PBEsol on HSE06 geometries predicts that the O-Al pair (O$_{\mathrm{N}}$–Al$_{\mathrm{Si}}$) in sinoite (disilicon dinitride oxide) (charge -1, spin 1/2, about C1 symmetry, nucleus: Al with 2 O at 1.71 to 1.74 Å and 2 N at 1.83 to 1.84 Å, part of the defect, 3.65 Å from the atom with the most spin) (remark: this charge is never the stable one; the isotropic part lacks core polarization) has an isotropic ²⁷Al hyperfine coupling a of -0.09 MHz and an axial ²⁷Al hyperfine coupling b (A∥ = a + 2b) of 0.24 MHz.

HSE06 hybrid DFT predicts that an interstitial H atom close to the interface between SiO$_2$ and Si(001) (model no. 2) (1.3 Å into Si from interface 1, 2 Si bonds at q = +1, 1 Si bonds at q = -1) (remark: one site in one model; this method missed its lab check) has an isotropic Si-29 hyperfine coupling of the atom with the most spin (charge state 0) of -187.6 MHz.

DLPNO-CCSD(T)/CBS//B3LYP-D4 plus ωB97M-V/SMD solvation predicts that the Br$_2$ + Al(OH)$_2$(PH$_2$)(H$_2$O) reaction yielding PH$_2$Br + AlBr(OH)$_2$(H$_2$O) in water (in pure water, 1 M undissociated molecules, continuum solvation only) (remark: checked against only a few measurements) has a Gibbs energy of reaction at 25 °C of -242.5 kJ/mol.

DD-RSH-CAM predicts that Pd at an interstitial site in orthorhombic tantalum(V) nitride has a distance from the Pd atom to its nearest neighbour, N (charge +2) of 2.09 Å, a distance from the Pd atom to its nearest neighbour, N (charge +1) of 2.14 Å and a distance from the Pd atom to its nearest neighbour, N (charge 0) of 2.13 Å.

r2SCAN+rVV10 predicts that the band of the O-H stretch of hydrogen-bonded OH bonded to two Hf (one mode per cell) at the reacting site before the step O-H* + AlMe3 → O-AlMe2* + CH4 on hydroxylated monoclinic HfO2(-111), with 2.3 terminal OH and 2.3 bridging OH per nm² (1.3 nm² cell) (remark: such values missed their lab check in r2SCAN+rVV10; rough for a hydrogen-bonded group) has an anharmonic wavenumber (Morse estimate) of 2813 cm-1.

DFT (PBEsol) predicts that Ga solute substituting for Pt at the 60° dislocation with Burgers vector 1/2⟨110⟩ in platinum (No. 225) (dislocation with b = 1/2⟨110⟩ lying along ⟨110⟩ in the (111) slip plane, defect–image distance 8.3 Å along the line) has a distance from Ga to its nearest atom (in the bulk) of 2.73 Å and a Löwdin charge of Ga (in the bulk) of -0.70 e.

PBEsol ΔSCF on r2SCAN+rVV10 geometries predicts that a surface O atom (bonded to H and 2 Al, and to Ga of the adsorbate; 0.1 Å above the adsorbate-free surface's top heavy atom) beside the adsorbed product of the step O-H* + O-GaMe2* → (O)2GaMe* + CH4 (earlier: GaMe3 binds at O-H and loses Me as CH4) on hydroxylated α-Al$_2$O$_3$(0001) surface with 15.3 bridging OH groups per nm² (θ = 0.73 nm⁻²) (remark: its lab check passed, but had no case like this; the product may have lower forms) has a core-level O 1s binding energy (from the vacuum level of the adsorbate-free surface, calibrated to one measured line) of 536.93 eV and a core-level O 1s binding-energy shift (relative to the substrate's own line) of 2.59 eV.

HSE06 hybrid DFT gives the Ca-C pair (Ca$_{\mathrm{Zr}}$–C$_{\mathrm{O}}$) in m-zirconium oxide (charge -1, spin 1/2, on the O site with 3 Zr at a mean 2.09 Å, about C1 symmetry, nucleus: O with 3 Zr at 2.04 to 2.16 Å, 2.74 Å from the atom with the most spin) (remark: the sign means little, as η is near 1) a quadrupole coupling eQVzz/h of ¹⁷O of 0.53 MHz and a field-gradient asymmetry η of 0.93.

r2SCAN+rVV10 predicts that the reaction Si-O + CH3OH → Si-OCH3 + H-O of one molecule with one Si-O bond in amorphous SiO2 with one OH group to six Si (modelled as Si36O75H6) (at one 1.63 Å bond picked for a low transition state, with the attacked Si bonded to 4 O, and the leaving O to 2 Si at an angle of 136° to the bond, in the product) (remark: the glass is a bond-switching model) has a distance from the attacked Si to the leaving O of 2.49 Å, a distance from the attacked Si to the molecule's O of 1.60 Å, a distance from the molecule's O to the transferred H of 3.05 Å and a distance from the leaving O to the transferred H of 0.97 Å.

RPBE//r2SCAN+rVV10 gives the reaction RuCp2 → Ru(C5H5)* + C5H5* (dissociative adsorption) on bare Rh(111) (0.99 nm² cell) (remark: not checked against measurements; its electronic state is in doubt; r2SCAN+rVV10's magnetism here may be an artefact) an adsorption energy before reaction (negative if bound) of 0.70 eV.

LAK ΔSCF on r2SCAN geometries predicts that a Zn atom (neighbours O at 1.92, 2.00 and 2.05 Å; H at 1.69 Å; nearest metal Zn at 3.03 Å; 1.69 Å from the defect) at an O vacancy holding one H (charge +1; as H on metal; the missing O was bonded to 1 Ga and 3 Zn; nearest metals Zn at 1.8 Å, Zn at 1.8 Å, Zn at 2.2 Å, Ga at 2.7 Å and Zn at 3.3 Å) in amorphous In-Ga-Zn-O (In:Ga:Zn = 1:1:2) (remark: not checked against measurements; a learned potential made the glass; without the cell's charged background, about 0.2 eV higher per unit of positive charge) has a core-level Zn 2p binding-energy shift (relative to its element's mean in the defect-free film) of 0.21 eV.

r2SCAN meta-GGA gives V on Ni's site in amorphous Ni55W45 (mean over sites) (remark: not checked against measurements; a learned potential made the glass; only 2 sites gave a value; sites were chosen for an easy hop of the host's atom) a binding energy to a neighbouring Ni vacancy (positive if they attract) of -0.09 eV.

r2SCAN+rVV10 on r2SCAN geometries predicts that an additional ruthenium atom in the amorphous WO$_3$ matrix (in charge state +4, E$_F$ = (E$_{VBM}$ + E$_{CBM}$)/2, averaged over the most favourable site per cell) (remark: not checked against measurements; a learned potential made the glass; the glass settled further in some cells) has a solution energy (against bulk Ru) of -1.31 eV and a solution energy (against a free Ru atom) of -7.98 eV.

PBEsol on rescaled r2SCAN geometries predicts that an isolated 0.69 nm thick (100) slab of Al$_2$Sc (No. 227) (N = 7 layers, Al-terminated both sides, T = 300 K, current along the poorer-conducting in-plane <110> axis) (remark: not checked against measurements; the relaxation wasn't fully converged; functionals differ widely on its moments) has a ballistic conductance per width (Fermi level shifted by -0.2 eV) of 3.96 G₀/nm, a ballistic conductance per width (Fermi level shifted by -0.1 eV) of 3.18 G₀/nm, a ballistic conductance per width (Fermi level shifted by +0.1 eV) of 3.72 G₀/nm and a ballistic conductance per width (Fermi level shifted by +0.2 eV) of 2.39 G₀/nm.

DFT (PBEsol) gives the [3$\bar{3}$1] step on the (110) surface of molybdenum disilicide (C11b structure, unreconstructed, monolayer-high step) (remark: the same calculation in r2SCAN+rVV10 missed its lab check; not converged with the slab's thickness or the k-mesh) a ratio of step energies (this one's per length to that of the step along [1-10]) of 3.93.

RPBE//r2SCAN+rVV10 gives the reaction Ru(dmbd)(CO)3 → Ru(dmbd)(CO)2* + CO* (dissociative adsorption; dmbd = 2,3-dimethylbutadiene) on unpassivated W(110) surface (1.13 nm² supercell) (remark: not checked against measurements) a reaction energy (from the separated reactants to the product, at the best site found) of -2.81 eV.

r2SCAN with HSE06 band edges gives Ce on Nb's site in B-Nb2O5 (C2/c) (remark: less sure for a partly filled d or f shell; the host's gap is unsure; not checked against measurements) a transition level above valence band (+3/+2) of 1.25 eV, a transition level below conduction band (+3/+2) of 2.81 eV, a transition level above valence band (+2/-1) of 1.30 eV, a transition level below conduction band (+2/-1) of 2.76 eV, a transition level above valence band (-1/-2) of 3.61 eV and a transition level below conduction band (-1/-2) of 0.45 eV.

r2SCAN-D4/SMD//B3LYP-D4 gives HCl-driven scission of the Ge–O bond of Ge(GeH$_3$)(OH)$_2$–OGeH$_3$, a cluster model of native germanium oxide, in aqueous solution (explicit solvation by 3 extra waters, 1 molar etchant in preassociated form, associative channel) (remark: this method missed its lab check) a Gibbs energy of the reactant complex relative to the separated reactants (25 °C) of 4.2 kJ/mol, a Gibbs energy of the first transition state relative to the separated reactants (Ge-Cl forms and H transfer, 25 °C) of 20.1 kJ/mol, a Gibbs energy of the intermediate relative to the separated reactants (adduct, 25 °C) of 16.8 kJ/mol, a Gibbs energy of the second transition state relative to the separated reactants (Ge-O breaks, 25 °C) of 24.5 kJ/mol and a Gibbs energy of the product complex relative to the separated reactants (25 °C) of 13.8 kJ/mol.

r2SCAN ΔSCF on r2SCAN+rVV10 geometries gives a C atom (in CO; bonded to O, and to Si and Ge of the surface) of reacted CO (inserted into a surface Ge-Si bond) on Si0.5Ge0.5(100), with OH on each dimer's Si and H on its Ge, on alternate sides of the row (coverage 0.82 per nm²) (remark: one random arrangement of the alloy; other products may be lower; less sure, as electrons probably drifted into a level that the hole pulls down) a core-level C 1s binding energy (from the vacuum level of the adsorbate-free surface, calibrated to one measured line) of 289.81 eV.

rev-vdW-DF2 gives solid Zr(C6H6NO)2(OiPr)2 (C6H6NO has SMILES Cc1cccc([O-])n1) (molecular solid, space group: P21/c, formula units per primitive cell: 8, packing: hypothetical, from the Ti analog) a mean Zr-O bond length of 2.046 Å, a mean Zr-N bond length of 2.367 Å, a shortest intermolecular O-H contact of 2.17 Å, a shortest intermolecular C-H contact of 2.69 Å, a shortest intermolecular C-C contact of 3.26 Å and a shortest intermolecular Zr-C contact of 4.18 Å.

r2SCAN with semicore states predicts that an O atom (bonded to 3 Zn at 1.87 to 1.90 Å) in gallium zinc oxide (amorphous, 1 Ga per 5 Zn) (defect-free, melt-quenched sample 3) (remark: such values missed their lab check; a learned potential made the glass) has a quadrupole coupling C_Q of ¹⁷O of 2.63 MHz.

r2SCAN ΔSCF gives a Ga atom (neighbours O at 1.94, 1.95, 1.99 and 2.06 Å; H at 1.61 Å; nearest metal Ga at 2.77 Å; 1.61 Å from the defect) at interstitial H (charge -1; as H on metal; nearest metals Ga at 1.6 Å, Zn at 2.1 Å, Ga at 2.3 Å, Ga at 2.9 Å and Ga at 3.1 Å) in gallium zinc oxide (amorphous, 2 Ga per 1 Zn) (remark: not checked against measurements; a learned potential made the glass; usually not the lowest form at this charge; includes a lasting rearrangement of the glass; without the cell's charged background, about 0.2 eV higher per unit of positive charge) a core-level Ga 2p binding-energy shift (relative to its element's mean in the defect-free film) of -0.57 eV.

HSE06 hybrid DFT gives Y incorporated on the Ge sublattice in alpha-quartz germanium oxide (No. 152) (charge +2, spin 3/2, about C1 symmetry, nucleus: O with 2 Ge at 1.75 to 1.76 Å, 5.41 Å from the atom with the most spin) (remark: a lower, rearranged state exists; a state with opposed spins is lower; the ground state is unsure) an isotropic ¹⁷O hyperfine coupling a of -4.80 MHz, an axial ¹⁷O hyperfine coupling b (A∥ = a + 2b) of -1.48 MHz, a quadrupole coupling eQVzz/h of ¹⁷O of -7.17 MHz, a field-gradient asymmetry η of 0.73, a net spin on the atom (in its Voronoi cell) of 0.023 electrons and a net s spin on the atom (in its PAW sphere) of 0.002 electrons.

HSE06 ΔSCF on r2SCAN geometries gives La on Zr's site next to interstitial H in ZrSiO4 (I41/amd) (charge 0, atom: Si with 4 O at 1.58 to 1.70 Å, 2.2 Å from the defect) (remark: such values missed their lab check; the frozen core may make Si's shifts 10 to 20% too large) a core-level Si 2p binding-energy shift (relative to the perfect crystal) of 0.46 eV.